{"formula": "bare monoclinic ZrO2(001)", "case": "etch step CF4(g) → CF3 (on 1 O and 1 Zr) + F (on 2 Zr) (CF4 breaking its C-F bond), 1.07 nm² cell", "xc": "r²SCAN+rVV10", "remark": "the surface is metastable, as it has a lower form; charges from the smooth valence density", "AIM atomic charge of the reacting Zr at the TS geometry [e]": 2.67, "AIM atomic charge of the reacting O at the TS geometry [e]": -1.21, "AIM atomic charge of the reacting C at the TS geometry [e]": 2.44, "AIM atomic charge of the reacting F at the TS geometry [e]": -0.69}